Calculated properties

Calculations on the Ge_{Al} defect in CuAu-I Ga₀.₅Al₀.₅As (an ordered alloy) with HSE06 hybrid DFT yield a distance from the Ge atom to its nearest neighbour, As (charge +1) of 2.45 Å and a displacement of the Ge atom from the lattice site (charge +1) of 0.01 Å.